Simulation summary

Cu in Fm-3m, Ta-B pair (Ta on Cu's site and interstitial B), 108-site supercell
functional: DFT (r2SCAN)
Ta-B distance (in the most stable configuration found): 2.44 Å